Simulation summary

Q: What does GW (G₀W₀@r²SCAN) give for tetragonal ordered Mg0.5Zn0.5GeAs2 (space group I-4)?
A: The calculated band gap is 1.27 eV.

Task: estimate the PET-OMAD-S (machine-learned potential) result for tetragonal ZnRb2GeTe4 (space group I-42m).
Answer: lowest optical phonon at the zone centre (negative if imaginary) 42.69 cm⁻¹